Calculated properties

We ran PBEsol on an atomically thin sheet of Sn2HfSSe5 (biaxially strained in plane by +0.75%) and found that its mean nearest-neighbour (NN) spacing is 2.646 Å, its geometric thickness (center to center of the outermost atoms) is 3.256 Å, its shortest center-to-vertex distance in the S coordination polyhedron is 2.507 Å and its first-shell S bond distance (max.) is 2.726 Å.
When ordered Ge0.375Si0.625 (space group Cm, monoclinic) (+1.5% [100] uniaxial strain, lateral dimensions fixed) is calculated with PBEsol, the mean nearest-neighbour (NN) spacing is 2.386 Å, the shortest center-to-vertex distance in the Si coordination polyhedron is 2.375 Å and the first-shell Si bond distance (max.) is 2.425 Å.
We ran PBEsol on CdSnO3 (cadmium metastannate) (space group C2/m, monoclinic) ((100) in-plane biaxial strain of -2.4%, no out-of-plane cell relaxation) and found that its mean nearest-neighbour (NN) spacing is 2.044 Å, its shortest center-to-vertex distance in the O coordination polyhedron is 1.978 Å and its first-shell O bond distance (max.) is 2.339 Å.
We ran PBE on Sn2NiCu (space group P-3m1, trigonal) (at the lattice parameters of AgNiSn2) and found that its mean nearest-neighbour (NN) spacing is 2.713 Å and its mean Cu-site bond distance (CN = 8) is 2.802 Å.